wurtzite ZnO (P63mc), S on O's site next to a vacancy of O, net spin 1 μB at charge +1 and 0 μB at charge 0 by DD-r²SCAN (remark: one charge is never the lowest (negative U); such values missed their lab check) => emission FWHM at 0 K for hole capture in charge state 0 0.39 eV
the reactant complex of the gas-phase abstraction Ni(tmeda)Cl2 + Cl → Ni(CH3N(CH2)CH2CH2N(CH3)CH3)Cl2 + HCl, doublet; tmeda: tetramethylethylenediamine by PW6B95-D3(BJ)//ωB97X-D3(BJ) (remark: not checked against measurements; spin-contaminated) => H − H(separated reactants) at 298 K -96.2 kJ mol⁻¹
a single Cu adatom on Pt(111) under 3% of biaxial tension by RPBE (remark: the same calculation in r2SCAN+rVV10 missed its lab check on metal adatoms; the program warned about an electronic state) => Eb of the adatom relative to the free atom (negative = bound) -2.907 eV
reaction Rh(CH2CHCH2)(CH2CHCH)* → Rh(CH2CHCH2)* + CH2CHCH* on the Al/Rh termination of RhAl(110) precovered by I at 3.0 per nm², supercell area of 1.01 nm² by r²SCAN+rVV10//rev-vdW-DF2 (remark: this method puts whole depositions too far uphill) => ΔrE for separately adsorbed species 0.13 eV
an extra O atom in amorphous Mo2C, in one cell, at the most stable site, with nearby atoms Mo 2.05, Mo 2.06, Mo 2.10, Mo 2.11 Å away by r²SCAN (remark: a most stable site has a host atom moved to another place, and a lower one may have been missed; a learned potential made the glass) => O vib. freq. (lowest of 3, fixed host) 400 cm^-1, frequency of the second-lowest of the three oxygen vibrational modes with the host held fixed 418 cm^-1, vibration frequency of the stiffest of the three oxygen modes in a static host 581 cm^-1
HCN on Si-terminated tetragonal WSi2(112) with 12.1 preadsorbed N atoms per nm², supercell area of 1.24 nm² by rev-vdW-DF2 (remark: the surface itself rearranges; the layer rearranges into a lower form than its reference; the layer has a lower arrangement that the search missed; may include a further rebuilding of the surface) => smallest bond length between C of the adsorbate and Si of the surface 1.89 Å, smallest bond length between N of the adsorbate and Si of the surface 1.77 Å, intramolecular C–H bond length of the adsorbed species 1.10 Å, intramolecular C–N bond length of the adsorbed species 1.37 Å
m-zirconia, germanium at the zirconium position paired with germanium at the zirconium position (Ge_Zr–Ge_Zr), global-minimum configuration found for each charge state by DD-r²SCAN (remark: not checked against measurements) => ΔV_rel (q = +1, EF = EV) -6.4 Å^3, trace of the relaxation volume tensor for q = +1, EF at the CBM -6.1 Å^3
amorphous In-Zn mixed oxide with a molar In-to-Zn ratio of 1:2, In atom (bonded to 6 O; 3.61 Å from the defect) at an O vacancy (charge +2; the missing O was bonded to 1 In and 3 Zn; nearest metals Zn at 1.6 Å, Zn at 2.2 Å, Zn at 2.2 Å, In at 3.2 Å and In at 3.3 Å) by HSE06 on r²SCAN geometries (remark: such values missed their lab check, which had only other elements; a learned potential made the glass; includes a lasting rearrangement of the glass) => indium-115 quadrupolar coupling C_Q -125 MHz
Zn_Hf defect near the interface between amorphous HfO2 and the amorphous In3GaZn2O8 beneath it, distance to interface 2 = 1.7 Å, in a-HfO2, O coordination number 6 by HSE (remark: one site in one model; involves a charge at which the stack's own anions bond to each other; not converged with the cell's size; this method missed its lab check) => (+2/0) charge transition level above the VBM of amorphous In3GaZn2O8 1.33 eV, conduction band minimum of amorphous In3GaZn2O8 minus the (+2/0) charge transition level 0.94 eV, (+2/0) charge transition level above the VBM of amorphous HfO2 1.27 eV, conduction band minimum of amorphous HfO2 minus the (+2/0) charge transition level 4.28 eV, (0/-2) charge transition level above the VBM of amorphous In3GaZn2O8 1.69 eV, conduction band minimum of amorphous In3GaZn2O8 minus the (0/-2) charge transition level 0.57 eV
non-crystalline Al2O3 carrying 7.2 OH per nm² of surface, C atom (bonded to 3 H and N; one of 4 alike) of intact adsorbed Mo(NtBu)2(NMe2)2, adsorption density 0.45 nm⁻² by HSE06 ΔSCF on r²SCAN+rVV10 geometries (remark: not checked against measurements; one small patch, and a learned potential made the glass; the surface is metastable, as it has a lower form; at best metastable, as a reacted form is lower; a bond of the surface opens) => C 1s core-level BE shift referenced to C bonded to 3 H and N in the isolated Mo(NtBu)2(NMe2)2 precursor -0.05 eV
the reaction Si2Cl6* → 2 SiCl3* on Si-terminated NbSi2(10-12) precovered with 7.8 Cl per nm², 1.53 nm² cell by optB88-vdW//rev-vdW-DF2 (remark: the same calculation in rev-vdW-DF2 missed its lab check on clean surfaces' barriers; the surface itself rearranges; counts from the reactant's rearranged layer; the top may be too high, as its layer is in a higher form than the reactant's; the clean surface's value is doubtful; only an estimate, as no saddle converged) => ETS(covered) − ETS(clean), both relative to the gas phase 3.82 eV
diamond cubic Si (Fd-3m), As on Si's site next to interstitial Si, net spin 0 μB at charge +1 and 1 μB at charge 0 by r²SCAN (remark: it has rearranged away from the named sites; one vibration describes it poorly; such values missed their lab check) => Huang–Rhys factor S for relaxation in charge state +1 from the geometry of charge state 0 19, effective phonon energy at charge +1, +1/0 configuration coordinate 13 meV, Huang–Rhys factor S for relaxation in charge state 0 from the geometry of charge state +1 22, effective phonon energy at charge 0, +1/0 configuration coordinate 13 meV, FWHM at 0 K of the luminescence from electron capture by a centre of charge +1 0.07 eV
perovskite-type SrZrO3/BaZrO3 superlattice with (111) interfaces, P-1 phase, 2/2 cation-layer periodicity, no external stress by r²SCAN+rVV10 (remark: not checked against measurements) => maximum displacement of oxygen atoms from their ideal sites 0.43 Å
a Ga vacancy with added 2 H near the interface of Al2SiO5 on GaN(0001), 3.5 Å into the GaN from interface 1, the Ga face, (0001), of GaN against Al2SiO5 by HSE (remark: one site in one model; includes a wider rearrangement of the stack; a broken-symmetry spin state; not checked against measurements) => −ΔE for the capture of 2 free H atoms, with q = +1 before and after capture 7.94 eV
H loss from Si3H8* to give SiH3SiH2SiH2* and H* on the Si-terminated (112) facet of tetragonal-phase MoSi2 already carrying 14.5 F adatoms per nm², supercell area of 1.24 nm² by harmonic transition-state theory on RPBE//rev-vdW-DF2 (remark: the surface itself rearranges; the layer rearranges into a lower form than its reference; the layer has a lower arrangement that the search missed; the barrier may be far too high, as the path may not begin at the reactant's lowest pose; counts from the reactant's rearranged layer; the top may be too high, as its layer is in a higher form than the reactant's; may include a further rebuilding of the surface; the reactant is unbound in this method, so this means little) => 200 °C forward rate constant, log10(k/s⁻¹) -11.3, 300 °C forward rate constant, log10(k/s⁻¹) -7.3, 400 °C forward rate constant, log10(k/s⁻¹) -4.5
dissociation of adsorbed SiI3OH into adsorbed SiI3 and OH on the Si-terminated Mo5Si3(110) surface by harmonic transition-state theory on rev-vdW-DF2 (remark: this method missed its lab check on barriers; the path may rise further; only an estimate, as no saddle converged) => 300 °C reverse rate constant per site at unit coverages, log10(k/s⁻¹) 1.1, log10 of the reactive sticking coefficient at 300 °C 0.0
gas-phase dissociative electron attachment e⁻ + Mg(EtCp)(NH2) → Mg(EtCp)⁻ + NH2 by ωB97M-V//ωB97X-D3(BJ) (remark: not checked against measurements) => thermochemical threshold Eth(0 K) 2.54 eV
wurtzite Al0.75Sc0.25N with Ti on 8.33% of the cation sites and C on 8.33% of the anion sites, stress-free, single Al32Sc12Ti4C4N44 special quasirandom structure, collective polarization reversal through the hexagonal-BN-like intermediate by LDA (remark: not checked against measurements) => energy barrier for polarization reversal 55.1 meV per formula unit, ΔE between final and initial polarization states, E_final − E_initial, with dopants kept on their original sites 26.2 meV per formula unit, switched charge density along c divided by two (Ps) 105.9 μC/cm²
N2H4 on the Ir(111) surface at a hexafluoroacetylacetonate precoverage of 1.9 nm⁻², 1.61 nm² cell, hfac: hexafluoroacetylacetonate by rev-vdW-DF2 (remark: this method missed its lab check on clean surfaces) => binding energy to the surface (negative if bound) -2.35 eV
the aqueous oxidation of the In-P bond of In(OH)2(H2O)-PH2 (a cluster model of InP) by H2O2 with H3O⁺, 3 further explicit waters, etchant at 1 mol/L, its parts already together, multistep oxidation by ωB97M-V/SMD//B3LYP-D4 (remark: this method missed its lab check; includes the metal's uptake of water; the metal may hold too few waters) => electronic energy of the third transition state relative to the separated reactants (In-O forms and In-P breaks) -408.6 kJ/mol
bare tetragonal SrTiO3(001), SrO-ended, ordered monolayer of the sulfonic acid C12H26O3S (R-SO3H → RSO3* + H*, R = dodecyl, H* on a surface anion), grafting density 3.3 molecules/nm², 1 per simulation cell by rev-vdW-DF2 (remark: this kind of calculation missed its lab check; such tilts were far too large) => tilt angle of the tails relative to the surface normal 55 degrees
interstitial F at the Si-terminated NiSi2(111)/Si-terminated 3C-SiC(111) coincidence interface, one solute atom per 1.13 nm², with SiC strained 2.9% and 2.9% to fit a 9:13 surface-cell match at 13.9° rotation by GGA-PBEsol (remark: not checked against measurements; an idealized interface, with no sites tried inside the SiC) => segregation energy at the most stable site, relative to an interstitial site in bulk NiSi2 (negative = favourable) -1.81 eV
short-circuited Pt/o-Hf0.5Zr0.5O2/Pt heterostructure (polar Pca2_1 phase, all layers (111)-oriented), 6 cation planes thick, ordered alloy, fcc Pt strained to fit the film, abrupt single-domain model, polarization counted from cubic fluorite, with W in place of all the outermost cations and 1 O added for each outermost cation at its top interface, polarized away from the top interface by PBEsol on r²SCAN+rVV10 geometries (remark: the same calculation in HSE06 missed its lab check; an electrode reconstructed; sensitive to spin; the film became distorted at an interface) => electron Schottky barrier height with polarization pointing away from the interface 1.96 eV, electron Schottky barrier height with polarization pointing toward the interface 2.07 eV, Φp (P pointing away from the interface) 2.05 eV, hole barrier Φh at the interface with positive bound polarization charge 1.94 eV
Ta3N5 (Cmcm), Mn on Ta's site, on the 8f site with 6 N neighbours at a mean 2.09 Å by r²SCAN (remark: a lower state may be missing) => number of unpaired electrons in the -1 charge state 3, number of unpaired electrons in the -2 charge state 4, local magnetic moment on the Mn atom in charge state -1, within its PAW sphere 2.91 μB, local magnetic moment on the Mn atom in charge state -2, within its PAW sphere 3.58 μB